First-principles data

At the r2SCAN level, an In atom (bonded to 6 O at 2.09 to 2.23 Å) in a-In–Ga–Zn–O with cation ratio In:Ga:Zn = 4:2:3 (defect-free, quenched sample 5) (remark: such values missed their lab check, which had only other elements; a learned potential made the glass) shows a quadrupole coupling C_Q of ¹¹⁵In of -175 MHz and a field-gradient asymmetry η of 0.12.
At the LAK on r2SCAN geometries level, an In atom (bonded to 6 O; 2.69 Å from the defect) at interstitial H (charge +1; as a hydroxyl; nearest metals In at 2.4 Å, In at 2.6 Å, In at 2.7 Å, Zn at 2.7 Å and In at 3.1 Å) in amorphous In-Ga-Zn oxide (In:Ga:Zn = 4:1:1) (remark: such values missed their lab check, which had only other elements; a learned potential made the glass) shows a quadrupole coupling C_Q of ¹¹⁵In of 313 MHz.
According to LAK on r2SCAN geometries, an In atom (bonded to 6 O at 2.07 to 2.36 Å) in a-In–Ga–Zn–O with cation ratio In:Ga:Zn = 3:1:2 (defect-free, quenched sample 4) (remark: such values missed their lab check, which had only other elements; a learned potential made the glass) has a quadrupole coupling C_Q of ¹¹⁵In of -211 MHz.
At the HSE06 on r2SCAN geometries level, an In atom (bonded to 5 O; 2.91 Å from the defect) at an O vacancy holding two H (charge 0; as two H on metals; the missing O was bonded to 2 In and 1 Ga; nearest metals Ga at 1.8 Å, In at 2.3 Å, In at 2.4 Å, Ga at 3.2 Å and Ga at 3.4 Å) in amorphous InGaZnO4 of low density (5.24 g/cm³) (remark: such values missed their lab check, which had only other elements; a learned potential made the glass) shows a quadrupole coupling C_Q of ¹¹⁵In of 155 MHz.
At the r2SCAN level, an In atom (bonded to 5 O; 3.25 Å from the defect) at interstitial H (charge +1; as a hydroxyl; nearest metals In at 2.5 Å, In at 2.7 Å, In at 2.8 Å, In at 2.8 Å and In at 2.9 Å) in amorphous In-Zn mixed oxide with a molar In-to-Zn ratio of 5:1 (remark: such values missed their lab check, which had only other elements; a learned potential made the glass) shows a quadrupole coupling C_Q of ¹¹⁵In of -184 MHz and a field-gradient asymmetry η of 0.45.
At the LAK on r2SCAN geometries level, an In atom (bonded to 6 O; 3.44 Å from the defect) at an O vacancy (charge +2; the missing O was bonded to 2 In and 1 Ga; nearest metals Ga at 1.9 Å, In at 2.2 Å, In at 2.2 Å, In at 3.4 Å and In at 3.8 Å) in amorphous In-Ga-Zn oxide (In:Ga:Zn = 3:1:1) (remark: such values missed their lab check, which had only other elements; a learned potential made the glass; includes a lasting rearrangement of the glass) shows a quadrupole coupling C_Q of ¹¹⁵In of -195 MHz.
At the r2SCAN level, an In atom (bonded to 6 O; 2.63 Å from the defect) at interstitial H (charge -1; as a hydroxyl; nearest metals In at 2.4 Å, In at 2.6 Å, Zn at 2.6 Å, In at 2.6 Å and In at 3.3 Å) in a-In–Ga–Zn–O with cation ratio In:Ga:Zn = 2:1:1 (remark: such values missed their lab check, which had only other elements; a learned potential made the glass; it may ionize in a larger cell; metals trap two of the electrons, and in HSE06 such forms are almost never as stable as charge +1) shows a quadrupole coupling C_Q of ¹¹⁵In of 205 MHz and a field-gradient asymmetry η of 0.66.
According to HSE06 on r2SCAN geometries, an In atom (bonded to 5 O; 2.55 Å from the defect) at interstitial H (charge -1; as a hydroxyl; nearest metals Zn at 2.4 Å, Zn at 2.5 Å, In at 2.6 Å, In at 2.6 Å and In at 3.1 Å) in a-In–Ga–Zn–O with cation ratio In:Ga:Zn = 5:1:6 (remark: such values missed their lab check, which had only other elements; a learned potential made the glass; it may ionize in a larger cell; metals trap two of the electrons, and in HSE06 such forms are almost never as stable as charge +1; includes a lasting rearrangement of the glass) has a quadrupole coupling C_Q of ¹¹⁵In of -104 MHz.
According to r2SCAN, an In atom (bonded to 5 O and 1 H; to 6 O without the defect; 2.12 Å from the defect) at an O vacancy holding one H (charge +1; as H on metal; the missing O was bonded to 3 In and 1 Ga; nearest metals Ga at 1.9 Å, In at 2.2 Å, In at 2.4 Å, In at 2.5 Å and Ga at 3.4 Å) in a-In–Ga–Zn–O with cation ratio In:Ga:Zn = 2:1:2 (remark: such values missed their lab check, which had only other elements; a learned potential made the glass) has a quadrupole coupling C_Q of ¹¹⁵In of -186 MHz and a field-gradient asymmetry η of 0.63.
At the r2SCAN level, an In atom (bonded to 4 O; to 5 O without the defect; 3.57 Å from the defect) at an O vacancy holding one H (charge -1; as H on metal; the missing O was bonded to 3 In and 1 Ga; nearest metals In at 2.0 Å, Ga at 2.1 Å, In at 2.5 Å, In at 3.3 Å and In at 3.6 Å) in amorphous In-Ga mixed oxide with a molar In-to-Ga ratio of 3:1 (remark: such values missed their lab check, which had only other elements; a learned potential made the glass; it may ionize in a larger cell; metals trap two of the electrons, and in HSE06 such forms are almost never as stable as charge +1; includes a lasting rearrangement of the glass) shows a quadrupole coupling C_Q of ¹¹⁵In of -281 MHz and a field-gradient asymmetry η of 0.70.
At the HSE06 on r2SCAN geometries level, an In atom (bonded to 6 O; 3.64 Å from the defect) at an O vacancy (charge 0; the missing O was bonded to 3 In; nearest metals In at 1.7 Å, In at 2.1 Å, In at 2.1 Å, In at 3.1 Å and In at 3.6 Å) in a-In–Ga–Zn–O with cation ratio In:Ga:Zn = 10:1:1 (remark: such values missed their lab check, which had only other elements; a learned potential made the glass) shows a quadrupole coupling C_Q of ¹¹⁵In of -132 MHz.
At the r2SCAN level, an In atom (bonded to 6 O at 2.10 to 2.34 Å) in a-In–Ga–Zn–O with cation ratio In:Ga:Zn = 1:4:1 (defect-free, quenched sample 1) (remark: such values missed their lab check, which had only other elements; a learned potential made the glass) shows a quadrupole coupling C_Q of ¹¹⁵In of -197 MHz and a field-gradient asymmetry η of 0.53.
According to LAK on r2SCAN geometries, an In atom (bonded to 5 O; 3.31 Å from the defect) at interstitial H (charge -1; as a hydroxyl; nearest metals In at 2.7 Å, In at 2.7 Å, Ga at 2.9 Å, In at 3.0 Å and In at 3.0 Å) in amorphous In-Ga mixed oxide with a molar In-to-Ga ratio of 1:1 (remark: such values missed their lab check, which had only other elements; a learned potential made the glass; metals trap two of the electrons, and in HSE06 such forms are almost never as stable as charge +1) has a quadrupole coupling C_Q of ¹¹⁵In of 175 MHz.
At the HSE06 on r2SCAN geometries level, an In atom (bonded to 5 O at 2.03 to 2.19 Å) in amorphous In-Ga-Zn oxide (In:Ga:Zn = 2:2:1) (defect-free, quenched sample 5) (remark: such values missed their lab check, which had only other elements; a learned potential made the glass) shows a quadrupole coupling C_Q of ¹¹⁵In of -238 MHz.
According to HSE06 on r2SCAN geometries, an In atom (bonded to 6 O at 2.09 to 2.25 Å) in a-In–Ga–Zn–O with cation ratio In:Ga:Zn = 2:3:1 (defect-free, quenched sample 2) (remark: such values missed their lab check, which had only other elements; a learned potential made the glass) has a quadrupole coupling C_Q of ¹¹⁵In of 213 MHz.
According to LAK on r2SCAN geometries, an In atom (bonded to 6 O at 2.10 to 2.34 Å) in glassy In2O3 (defect-free, quenched sample 3) (remark: such values missed their lab check, which had only other elements; a learned potential made the glass) has a quadrupole coupling C_Q of ¹¹⁵In of 151 MHz.
At the r2SCAN level, an In atom (bonded to 6 O; 3.65 Å from the defect) at interstitial H (charge -1; as H on metal; nearest metals In at 1.9 Å, In at 1.9 Å, In at 3.1 Å, Zn at 3.1 Å and Zn at 3.2 Å) in amorphous In-Zn mixed oxide with a molar In-to-Zn ratio of 1:2 (remark: such values missed their lab check, which had only other elements; a learned potential made the glass; usually not the lowest form at this charge; the sign means little, as η is near 1) shows a quadrupole coupling C_Q of ¹¹⁵In of 105 MHz and a field-gradient asymmetry η of 0.92.
At the HSE06 on r2SCAN geometries level, an In atom (bonded to 6 O; to 5 O without the defect; 3.86 Å from the defect) at an O vacancy holding one H (charge +1; as H on metal; the missing O was bonded to 1 Ga and 2 Zn; nearest metals Ga at 1.9 Å, Zn at 2.0 Å, Zn at 2.3 Å, In at 3.0 Å and Ga at 3.4 Å) in a-In–Ga–Zn–O with cation ratio In:Ga:Zn = 5:1:3 (remark: such values missed their lab check, which had only other elements; a learned potential made the glass; the sign means little, as η is near 1) shows a quadrupole coupling C_Q of ¹¹⁵In of -202 MHz.
According to HSE06 on r2SCAN geometries, an In atom (with a share of the trapped electrons; neighbours O at 2.18, 2.26, 2.26, 2.34 and 2.43 Å; nearest metal In at 2.80 Å; 2.59 Å from the defect) at interstitial H (charge -1; as a hydroxyl; nearest metals In at 2.6 Å, In at 2.6 Å, Zn at 2.7 Å, In at 2.7 Å and Zn at 2.7 Å) in amorphous In-Zn mixed oxide with a molar In-to-Zn ratio of 1:1 (remark: such values missed their lab check, which had only other elements; a learned potential made the glass; the structure isn't a minimum in HSE06; it may ionize in a larger cell; metals trap two of the electrons, and in HSE06 such forms are almost never as stable as charge +1; includes a lasting rearrangement of the glass) has a quadrupole coupling C_Q of ¹¹⁵In of 302 MHz and a field-gradient asymmetry η of 0.20.